* hydrolytic cleavage of Si(CH3)(OH)2-OSi(OH)3 (model cluster for low-k SiOCH) at its Si–O bond with the aid of NH3 in aqueous medium, associative pathway, 3 additional explicit waters, etchant concentration 1 mol/L: r2SCAN-D4/SMD//B3LYP-D4 (remark: this method missed its lab check; the change with temperature is unreliable) log10 of the pseudo-first-order Eyring rate constant per bond in s⁻¹ at 80 °C and 1 mol/L etchant 1.4
* hydrolysis of the Si–N bond in the silicon nitride cluster model Si(NH2)2(OH)-NHSiH3 by water in aqueous solution, 1 extra explicit H2O, pure water, associative mechanism: ωB97M-V/C-PCM//B3LYP-D4 (remark: this method missed its lab check; the change with temperature is unreliable; ωB97M-V's Si-N barriers are far below those from measured etch rates) base-10 logarithm of the per-bond Eyring rate (s⁻¹) in neat water at 80 °C -0.4, base-10 logarithm of the per-bond Eyring rate (s⁻¹) in neat water at 160 °C 0.5
* the aqueous cleavage of the Si-C bond of Si(OH)3-CH3 (a cluster model of a low-k organosilicate) by acid hydrolysis with H3O⁺, no further explicit waters, etchant at 1 mol/L, direct path with no adduct: DLPNO-CCSD(T)/CBS//B3LYP-D4 plus ωB97M-V/SMD solvation (remark: this method missed its lab check; the change with temperature is unreliable; a structure keeps a stray imaginary mode; with so few waters the barrier may be far off) log10 of the pseudo-first-order Eyring rate constant per bond in s⁻¹ at 80 °C and 1 mol/L etchant -7.6, log10 of the pseudo-first-order Eyring rate constant per bond in s⁻¹ at 160 °C and 1 mol/L etchant -4.9
* hydrolysis of B-N in B(NH2)2-NHB(NH2)2 (boron nitride cluster model) in aqueous solution, extra explicit H2O: 3, medium: pure water, mechanism: associative: PBE0-D3(BJ)/SMD//B3LYP-D4 (remark: this method missed its lab check; the change with temperature is unreliable) base-10 logarithm of the per-bond Eyring rate (s⁻¹) in neat water at 80 °C -2.0, base-10 logarithm of the per-bond Eyring rate (s⁻¹) in neat water at 160 °C -0.9
* the aqueous cleavage of the Ti-O bond of Ti(OH)3-OTi(OH)3 (a cluster model of TiO2) by F⁻, 3 further explicit waters, etchant at 1 mol/L, a path on which the metal first binds the new group: ωB97M-V/SMD//B3LYP-D4 (remark: this method missed its lab check; the metal has fewer neighbors than in many solids, so may react far more easily than its film; the metal may hold too few waters; ωB97M-V's barriers on metals are below measured ones; forms with a further bridge, which can be much lower, were left out) log10 of the pseudo-first-order Eyring rate constant per bond in s⁻¹ at 25 °C and 1 mol/L etchant 5.8
* Si–H bond cleavage by H2O in the SiH(GeH3)(OH)–H cluster model of SiGe in aqueous solution, extra explicit H2O: 3, medium: pure water, mechanism: associative: PBE0-D3(BJ)/SMD//B3LYP-D4 (remark: this method missed its lab check; the change with temperature is unreliable) base-10 logarithm of the per-bond Eyring rate (s⁻¹) in neat water at 80 °C -2.4, base-10 logarithm of the per-bond Eyring rate (s⁻¹) in neat water at 160 °C -1.2
* hydrolytic cleavage of Si(OSiH3)(CH3)2-OSiH3 (model cluster for low-k SiOCH) at its Si–O bond with the aid of NH3 in aqueous medium, associative pathway, 3 additional explicit waters, etchant concentration 1 mol/L: PBE0-D3(BJ)/SMD//B3LYP-D4 (remark: this method missed its lab check; the change with temperature is unreliable) log10 of the pseudo-first-order Eyring rate constant per bond in s⁻¹ at 80 °C and 1 mol/L etchant -1.8
* OH⁻-mediated Zn–S bond scission in the ZnS model cluster Zn(OH)(H2O)2-SH in water, 3 additional explicit water molecules, 1 M etchant, hydrolysis: LC-ωPBE-D3(BJ)/SMD//B3LYP-D4 (remark: this method missed its lab check; the change with temperature is unreliable; the metal has fewer neighbors than in many solids, so may react far more easily than its film; the metal may hold too few waters; ωB97M-V's barriers on metals are below measured ones) log10 of the pseudo-first-order Eyring rate constant per bond in s⁻¹ at 80 °C and 1 mol/L etchant 3.5
* aqueous cleavage of the Si-O bond of Si(OH)F2-OH by HO2⁻ (keeping its O-O bond), associative pathway, 3 additional explicit waters, etchant concentration 1 mol/L: DLPNO-CCSD(T)/CBS//B3LYP-D4 plus ωB97M-V/SMD solvation (remark: this method missed its lab check; the change with temperature is unreliable) log10 of the pseudo-first-order Eyring rate constant per bond in s⁻¹ at 80 °C and 1 mol/L etchant -1.1
* HCl-induced splitting of In(NH2)2(NH3)-NHIn(NH2)2(NH3) (InN model cluster) at its In–N bond under aqueous conditions, 3 extra explicit H2O, [preassociated etchant] = 1 M, via initial coordination of the entering group to the metal: PBE0-D3(BJ)/SMD//B3LYP-D4 (remark: this method missed its lab check; the change with temperature is unreliable; the metal has fewer neighbors than in many solids, so may react far more easily than its film; the metal may hold too few waters; ωB97M-V's barriers on metals are below measured ones; forms with a further bridge, which can be much lower, were left out) log10 of the pseudo-first-order Eyring rate constant per bond in s⁻¹ at 80 °C and 1 mol/L preassociated etchant 2.7
* the aqueous cleavage of the Si-Si bond of SiHF-Si on an edge of a ten-atom cage cut from silicon and capped with H, as on a (100) face (a cluster model of silicon) by acid hydrolysis with H3O⁺, 3 further explicit waters, etchant at 1 mol/L, associative path: PBE0-D3(BJ)/SMD//B3LYP-D4 (remark: this method missed its lab check; the change with temperature is unreliable; probably too high, as the hydronium must stay beside the bond) log10 of the pseudo-first-order Eyring rate constant per bond in s⁻¹ at 80 °C and 1 mol/L etchant -11.2, log10 of the pseudo-first-order Eyring rate constant per bond in s⁻¹ at 160 °C and 1 mol/L etchant -8.8
* aqueous cleavage of the Si-O bond of Si(OH)3-OPO(OH)2 (a cluster model of phosphosilicate glass) by HF with H3PO4, 3 additional explicit water molecules, 1 M preassociated etchant, associative pathway: r2SCAN-D4/SMD//B3LYP-D4 (remark: this method missed its lab check; the change with temperature is unreliable) log10 of the pseudo-first-order Eyring rate constant per bond in s⁻¹ at 80 °C and 1 mol/L preassociated etchant 7.1, log10 of the pseudo-first-order Eyring rate constant per bond in s⁻¹ at 160 °C and 1 mol/L preassociated etchant 6.6
* HO2⁻ cleavage of the Si–N bond in Si(NHSiH3)F2–NHSiH3 (Si3N4 cluster model) in aqueous solution, without O–O bond scission, associative pathway, 3 additional explicit waters, etchant concentration 1 mol/L: LC-ωPBE-D3(BJ)/SMD//B3LYP-D4 (remark: this method missed its lab check; the change with temperature is unreliable; ωB97M-V's Si-N barriers are far below those from measured etch rates) log10 of the pseudo-first-order Eyring rate constant per bond in s⁻¹ at 80 °C and 1 mol/L etchant 5.6
* OH⁻-mediated Ge–Si bond breaking with N(CH3)4⁺ participation in the SiGe model compound GeH(SiH3)2-SiH3 in water, adduct-free direct pathway, 1 M etchant as a preformed complex, 3 added explicit waters: LC-ωPBE-D3(BJ)/SMD//B3LYP-D4 (remark: this method missed its lab check; the change with temperature is unreliable; ωB97M-V's barriers for Ge and SiGe are far above those from measured etch rates) log10 of the pseudo-first-order Eyring rate constant per bond in s⁻¹ at 80 °C and 1 mol/L preassociated etchant -7.6
* the aqueous cleavage of the Ge-Si bond of GeH(SiH3)(OH)-SiH3 (a cluster model of SiGe) by OH⁻ with N(CH3)4⁺, 3 further explicit waters, etchant at 1 mol/L, its parts already together, direct path with no adduct: r2SCAN-D4/SMD//B3LYP-D4 (remark: this method missed its lab check; the change with temperature is unreliable; ωB97M-V's barriers for Ge and SiGe are far above those from measured etch rates) log10 of the pseudo-first-order Eyring rate constant per bond in s⁻¹ at 80 °C and 1 mol/L preassociated etchant -1.8
* Si-H cleavage reaction between the F⁻ anion and silicon in aqueous media (cluster model: Si(SiH3)3-H), associative pathway, 4 additional explicit waters, etchant concentration 1 mol/L: DLPNO-CCSD(T)/CBS//B3LYP-D4 plus ωB97M-V/SMD solvation (remark: this method missed its lab check; the change with temperature is unreliable) log10 of the pseudo-first-order Eyring rate constant per bond in s⁻¹ at 80 °C and 1 mol/L etchant -7.8
* H3PO4-assisted hydrolysis of the Si–N bond in the silicon nitride cluster model SiF3-NHSi(OH)3 in aqueous solution, associative pathway, 3 additional explicit waters, etchant concentration 1 mol/L: r2SCAN-D4/SMD//B3LYP-D4 (remark: this method missed its lab check; the change with temperature is unreliable; ωB97M-V's Si-N barriers are far below those from measured etch rates) log10 of the pseudo-first-order Eyring rate constant per bond in s⁻¹ at 80 °C and 1 mol/L etchant 4.3, log10 of the pseudo-first-order Eyring rate constant per bond in s⁻¹ at 160 °C and 1 mol/L etchant 5.8
* Si–Si bond cleavage in the silicon cluster model Si(SiH3)3-SiH3 by OH⁻ in the presence of N(CH3)4⁺ in aqueous solution, 3 additional explicit water molecules, 1 M preassociated etchant, associative pathway: r2SCAN-D4/SMD//B3LYP-D4 (remark: this method missed its lab check; the change with temperature is unreliable) log10 of the pseudo-first-order Eyring rate constant per bond in s⁻¹ at 80 °C and 1 mol/L preassociated etchant 1.7
* aqueous-phase oxidation by H2SO5 of the Si-H bond in silicon modeled as a Si(SiH3)F2-H cluster, nonconcerted oxidation, 3 additional explicit H₂O, 1 M preformed etchant complex: ωB97M-V/C-PCM//B3LYP-D4 (remark: this method missed its lab check; the change with temperature is unreliable) log10 of the pseudo-first-order Eyring rate constant per bond in s⁻¹ at 80 °C and 1 mol/L preassociated etchant -5.3, log10 of the pseudo-first-order Eyring rate constant per bond in s⁻¹ at 130 °C and 1 mol/L preassociated etchant -4.2
* combined attack of H3PO4 and H3O⁺ on a Si(CH3)(OH)2-NHSiH3 cluster representing SiCN with Si–N bond rupture in aqueous medium, 3 additional explicit water molecules, 1 M preassociated etchant, associative pathway: ωB97M-V/C-PCM//B3LYP-D4 (remark: this method missed its lab check; the change with temperature is unreliable; ωB97M-V's Si-N barriers are far below those from measured etch rates) log10 of the pseudo-first-order Eyring rate constant per bond in s⁻¹ at 80 °C and 1 mol/L preassociated etchant 3.8, log10 of the pseudo-first-order Eyring rate constant per bond in s⁻¹ at 160 °C and 1 mol/L preassociated etchant 3.3
* aqueous cleavage of the Si-H bond of Si(CH3)3-H (a cluster model of hydrogen-rich SiC or SiCO) by HF, 3 more waters included explicitly, 1 mol dm⁻³ etchant, proceeds directly with no adduct: ωB97M-V/C-PCM//B3LYP-D4 (remark: this method missed its lab check; the change with temperature is unreliable) log10 of the pseudo-first-order Eyring rate constant per bond in s⁻¹ at 80 °C and 1 mol/L etchant -9.6
* wet-chemical oxidation of the silicon–tin bond in SiH3–SnH3 (SiGeSn cluster model) by aqueous peracetic acid, reactants plus 3 explicit H2O, etchant conc. 1 M, multistep oxidative route: r2SCAN-D4/SMD//B3LYP-D4 (remark: this method missed its lab check; the change with temperature is unreliable) log10 of the pseudo-first-order Eyring rate constant per bond in s⁻¹ at 80 °C and 1 mol/L etchant -0.8
* Ge(OH)3-GeH3 as a germanium cluster model, Ge-Ge bond oxidized by H2O2(aq) with HF(aq), nonconcerted oxidation, 3 additional explicit H₂O, 1 M preformed etchant complex: r2SCAN-D4/SMD//B3LYP-D4 (remark: this method missed its lab check; the change with temperature is unreliable; B3LYP-D4 and ωB97M-V disagree, so the saddle may be misplaced; ωB97M-V's barriers for Ge and SiGe are far above those from measured etch rates) log10 of the pseudo-first-order Eyring rate constant per bond in s⁻¹ at 80 °C and 1 mol/L preassociated etchant -1.6
* aqueous cleavage of the Sn-O bond of Sn(OH)3-OGa(OH)2(H2O) (a cluster model of an oxide of In, Ga, Zn or Sn, such as IGZO or ITO) by H3PO4, 3 extra explicit H2O, [etchant] = 1 M, incoming ligand coordinates to the metal first: ωB97M-V/C-PCM//B3LYP-D4 (remark: this method missed its lab check; the change with temperature is unreliable; a lower path may exist; the metal has fewer neighbors than in many solids, so may react far more easily than its film; the metal may hold too few waters; ωB97M-V's barriers on metals are below measured ones; forms with a further bridge, which can be much lower, were left out) log10 of the pseudo-first-order Eyring rate constant per bond in s⁻¹ at 80 °C and 1 mol/L etchant -1.2, log10 of the pseudo-first-order Eyring rate constant per bond in s⁻¹ at 160 °C and 1 mol/L etchant 1.2